First-principles data

1. beta-Co2As2O7 (space group C2/m), (110) surface, 9.9 Å film: r2SCAN+rVV10 (remark: doubtful: the cells may differ in a second way, such as a distortion that only some of them made, so their differences needn't come from the stated change) electron affinity (EA) 4.92 eV
2. BiLuO6Sr2 (space group P21/c, monoclinic), (010) surface, film thickness 8.9 Å: r2SCAN+D4 electron affinity (EA) 4.64 eV
3. I5LiNa4 (space group Immm, orthorhombic), (001) surface, film thickness 11.2 Å: HSE06 electron affinity (EA) 2.15 eV
4. laurionite-type HIOSr, (010) surface, film thickness 8.4 Å: HSE06 electron affinity (EA) 1.41 eV
5. CuGaSe3Zn (space group Cm, monoclinic), (010) surface, film thickness 7.9 Å: MS1 electron affinity (EA) 3.71 eV
6. GeO4Si (space group P-421m, tetragonal), (001) surface, film thickness 5.6 Å: PBE0@PBE electron affinity (EA) 4.09 eV
7. Ag2F5Pd (space group C2/c, monoclinic), (110) surface, film thickness 9.6 Å: BLYP electron affinity (EA) 5.21 eV
8. Ca2SnTe3 (space group P-3m1, trigonal), (10-10) surface, film thickness 11.6 Å: optB86b-vdW electron affinity (EA) 3.15 eV
9. HgZnSSe (space group P2221), (110) surface, 8.1 Å film: AM05 electron affinity (EA) 4.00 eV
10. KLiSbTl (space group R3m, rhombohedral), (11-20) surface, film thickness 4.7 Å: N12 electron affinity (EA) 2.48 eV
11. AtLaO, two-dimensional structure: r2SCAN electron affinity (EA) 2.72 eV
12. S3SeSnZr (space group Pmn21, orthorhombic), two-dimensional structure, 5-layer-thick film: HSE06+D3 (remark: doubtful) electron affinity (EA) 5.99 eV
13. ClHNiO (space group R3m, rhombohedral), (010) surface, film thickness 8.1 Å: PBEsol electron affinity (EA) 5.61 eV
14. Ba2Se4Ti, film with its surfaces parallel to the (100) planes, ca. 7 Å thick, in the ordered crystal's own setting: HSE06 (remark: doubtful: this k-mesh is coarse for a metal) electron affinity (EA) 4.10 eV
15. HgO2Zn (space group I-42d, tetragonal), (110) surface, film thickness 8.8 Å: PBEsol electron affinity (EA) 4.93 eV
16. Cl2CuK (space group R-3m, rhombohedral), (11-20) surface, film thickness 9.7 Å: HSE06 electron affinity (EA) 1.73 eV
17. S3SnSr (space group R-3, rhombohedral), (11-20) surface, film thickness 10.2 Å: MS0 electron affinity (EA) 4.49 eV
18. AsInS3, two-dimensional structure: r2SCAN electron affinity (EA) 4.75 eV
19. indium arsenate (space group I41/amd, tetragonal), (110) surface, film thickness 9.7 Å: WC electron affinity (EA) 5.90 eV
20. Cd3Se2Te (space group Cc, monoclinic), (010) surface, film thickness 3.8 Å: HISS electron affinity (EA) 3.40 eV
21. Al2As4In3Sb (space group Imm2, orthorhombic), (010) surface, film thickness 4.3 Å: r2SCAN+D3(BJ) electron affinity (EA) 3.56 eV
22. Cu2O2S2Sr2Zn (space group I4/mmm, tetragonal), (100) surface, film thickness 6.0 Å: r2SCAN+D3(BJ)-ATM electron affinity (EA) 3.03 eV
23. CsLa2O4Rb (space group P-6m2, hexagonal), (11-20) surface, film thickness 7.4 Å: r2SCAN+D4 electron affinity (EA) 0.60 eV
24. lanthanum tantalate (space group I41/a, tetragonal), (101) surface, film thickness 14.6 Å: vdW-DF-C09 electron affinity (EA) 0.89 eV